CdAlInO4 [Imma] by r2SCAN -> mean distance from In to its 6 nearest neighbours 2.161 Å
CuInW₂O₈ [C2/c, no. 15] by HSE06 -> mean distance from In to its 6 nearest neighbours 2.164 Å